formula  symmetry  method  result
TiCa2O4  P2_1/c, monoclinic  r²SCAN shifted to the HSE06 gap  refractive index at 589 nm at 9° to the c axis 1.88; index of refraction at 589 nm approximately perpendicular to the bc-plane 1.92; index of refraction along b at a wavelength of 589 nm 1.94
C10H9Cl2NO3  P-1, triclinic  r²SCAN+rVV10 shifted to the HSE06 gap  refractive index at 589 nm for light polarized at 15° to a 1.62; 589 nm refractive index along an indicatrix axis inclined at 26° to b 1.95; refractive index at 589 nm at 16° to the c axis 1.99